Calculated properties

Within DFT (PBEsol), a neutral F vacancy in K2GeF6 (P-3m1) (27-atom cell) (remark: doubtful: differences from other cells or methods may come from unequal k-meshes, smearings or other settings) is found to have a maximum local spin moment of 0.128 μ_B. the (010) double perovskite La₂ZnIrO₆ surface (8.6 Å thick film) was studied in HSE12s, where its calculated band gap equals 1.94 eV. LuBiO4 (P21/c) was studied in DFT (PBEsol), where its arithmetic mean of the Voigt and Reuss shear moduli equals 54.06 GPa, its Hill-averaged Young's modulus equals 141.4 GPa, its Hill-averaged Poisson ratio equals 0.308, its longitudinal sound velocity vl (polycrystalline) equals 4.509 km s⁻¹ and its aggregate shear-wave velocity VS equals 2.377 km s⁻¹. orthorhombic Bi₄Se₃O₄ (Amm2, no. 38) was studied in SevenNet-l3i5 (machine-learned potential), where its arithmetic mean of the Voigt and Reuss shear moduli equals 13.67 GPa, its Hill-averaged Young's modulus equals 38.65 GPa, its Hill-averaged Poisson ratio equals 0.414, its longitudinal sound velocity vl (polycrystalline) equals 3.301 km s⁻¹, its aggregate shear-wave velocity VS equals 1.267 km s⁻¹ and its ΘD (elastic) equals 157.2 K. Within DFT-LDA, the N_O defect (3-fold site) in monoclinic CaH₂PbO₂Br₂ (Cm, no. 8) (1/8 substitution) is found to have a calculated widest DOS gap near the Fermi level EF of 2.252 eV and a calculated HOMO-LUMO gap of 0.134 eV. Within r2SCAN meta-GGA, the Zn_Fe defect in hexagonal Fe₃Sn (1/18 substitution) is found to have a substitution energy of 0.32 eV. The (100) surface of SrRuIrGa2 (I-4m2) (6.4 Å film) was studied in DFT (PBEsol), where its calculated band gap equals 0.00 eV. Within r²SCAN+SOC, the (100) tetragonal BaMgAu₂Zn surface (I4̄m2, no. 119) (4.3 Å thick film) is found to have a N(E) within ~0.2 eV of EF of 0.436 states/eV per atom. cubic CrCo₃ (Pm3̄m, no. 221) was studied in vdW-DF2, where its magnetic moment per atom equals 0.00 μ_B/atom. Within DFT-LDA, the (100) orthorhombic Ba₂PbF₆ surface (Immm, no. 71) (4.3 Å thick film) is found to have a calculated lowest direct bandgap of 5.465 eV. Within r²SCAN+rVV10, the (100) tetragonal ZrTiCu surface (P4/nmm, no. 129) (7.6 Å thick film) is found to have a surface energy per unit area of 2.34 J m⁻². CaZnP (C2/m) was studied in HSE06 hybrid DFT, where its volume per atom equals 21.4 Å³ per atom. Within HSE06 hybrid DFT, Zr substituting for Ga in Cr2GaC MAX phase (P63/mmc) (12.5% Zr) is found to have a N(E) within ~0.4 eV of EF of 0.391 states/eV per atom. Within HSE06 hybrid DFT, the Y_U defect in tetragonal U₂Co₂In (P4/mbm, no. 127) (1/12 substitution) (remark: doubtful: it includes the strain energy of another functional's geometry) is found to have a substitution energy of -1.52 eV. orthorhombic Hf₅Zr₃In₂Bi₂ (Imm2, no. 44) was studied in SevenNet-0 (machine-learned potential) (remark: doubtful: it relaxed to a cell whose proportions differ from the given one's by over 8%), where its volume per atom equals 22.9 Å³ per atom. The neutral V_Al defect (site 3 of 3) in orthorhombic Ni₆GaAl₅ (Cmmm, no. 65) (36 atoms per supercell) was studied in HSE06 hybrid DFT, where its N(E) within ~0.4 eV of EF equals 0.345 states/eV per atom. Hf2ZrS4Te2 (C2/m) was studied in r²SCAN+D3(BJ), where its enthalpy of formation equals -1.57 eV per atom. Within DFT (PBEsol), the (110) monoclinic Au₃Sn₂Bi₂ surface (C2/m, no. 12) (12.1 Å thick film) is found to have a N(E) within ~0.2 eV of EF of 0.461 states/eV per atom. Cu4GaFe3S8 (C2) was studied in MACE-MPA-0 (machine-learned potential) (remark: not the ground state), where its ΘD (elastic) equals 253.7 K. Within HISS, the Ag_Pd defect (site 2 of 5) in tetragonal HfPd₁₂In₃ (P4/mmm, no. 123) (1/24 substitution) is found to have a N(E) within ~0.4 eV of EF of 0.247 states/eV per atom. A neutral Mg-on-Ca antisite in Ca4Mg (I4/m) (25-atom cell, Ca-rich) was studied in HSE06 hybrid DFT (remark: doubtful: it includes the strain energy of another functional's geometry), where its formation energy equals 0.18 eV. Within DFT (PBEsol), Mg2Mo3O8 (P63mc) (remark: doubtful: this method may have relaxed the cell to another structure than the given one) is found to have a N(E) within ~0.4 eV of EF of 0.078 states/eV per atom. The Ga_Sn defect in tetragonal RbSn₂Cl₅ (I4/mcm, no. 140) (with 12.5% gallium) was studied in r²SCANh (remark: doubtful), where its calculated widest DOS gap near the Fermi level EF equals 2.006 eV. MnFePtAl3 (I4/mmm) was studied in BEEF-vdW (remark: doubtful: it includes the strain energy of another functional's geometry), where its enthalpy of formation equals -0.50 eV per atom.